Computed values

When H2* + Cl* → HCl* + H* on Rh(211) predosed to 5.6 Cl per nm² (surface cell area 1.07 nm²) is calculated with rev-vdW-DF2 (remark: this method missed its lab check on clean surfaces' barriers), the activation energy relative to the separately adsorbed reactants is 0.87 eV and the activation energy of the reverse reaction from the separately adsorbed products is 0.83 eV.